Si at the Σ11 (113)[1-10] symmetric tilt grain boundary in bcc W, substituting for W, 1.0 solute atoms per nm² by PBEsol + spin-orbit coupling + Landauer transport (remark: the same calculation in r2SCAN missed its lab check on pure metals' clean boundaries; may not be converged) -> change in specific resistance relative to the clean grain boundary 0.020 fΩ m², resistance-area product 1.55 fΩ m², mean electron reflectivity 55.3 %, G/A (Landauer) 0.3575 ×10¹⁵ S/m²